{"compound": "C2 F1 Sc4", "space_group": "R3̄m, No. 166", "system": "(112̄0) slab, 4.9 Å thick film", "method": "PBEsol", "avg. NN distance r_NN [Å]": 2.167, "separation of the film's two opposite outermost atomic planes [Å]": 3.318, "smallest interatomic separation [Å]": 2.121}